Calculations on tetragonal Zn5SeS4 [I-4m2] with DD-RSH-CAM with spin-orbit coupling yield a calculated energy gap of 3.62 eV.
With r2SCAN, we obtain for a hexagonal intermetallic Nb2VCo3(11-22) slab [P63/mmc] a surface energy σ of 2.79 J m-2.
With linear response in r2SCAN, we obtain for orthorhombic intermetallic CaZnGa [Imm2] an electron-phonon coupling constant of 0.344.
Calculations on orthorhombic antiperovskite Ba3GeO with r2SCAN yield a ρ_calc of 5.35 g cm⁻³, an energy above the lowest-energy combination of other phases of -29 meV per atom and an E_coh of 4.08 eV atom⁻¹.
Calculations on orthorhombic lanthanum titanium oxide (La2TiO5) [Pnma] (start: HSE06, carriers: electrons) with G₀W₀@HSE06, with spin-orbit coupling where it matters, at 300 K yield a G0W0 electron density-of-states effective mass of 2.91 m₀.
Calculations on In4Se3S [R3m] (start: r²SCAN, carriers: electrons) with G₀W₀@r2SCAN, with spin-orbit coupling where it matters, averaged at 300 K, over all directions yield an average electron effective mass me* from G0W0 of 0.157 m₀.
Calculations on orthorhombic intermetallic BaCu2Al3 [Cmcm] with r2SCAN yield an elastic shear modulus of 54 GPa and an E-modulus of 131 GPa.
With r2SCAN, we obtain for orthorhombic barium titanium oxide (BaTi4O9) [Pmmn] a bulk elastic modulus of 154 GPa.